formula & symmetry & case & theory & remark & diffusion activation energy at constant vacancy concentration [eV] \\
\hline
RuTi & No. 221 & vacancy-mediated migration of Fe, substitutional on the Ti site, paired with V_Ti & PBEsol on r2SCAN geometries & the same calculation in r2SCAN missed its lab check; an upper bound & 2.83 \\
hafnium(III) nitride & No. 225 & vacancy-mediated migration of Be, substitutional on the Hf site, paired with V_Hf & PBEsol on r2SCAN geometries & the same calculation in r2SCAN missed its lab check & 3.26 \\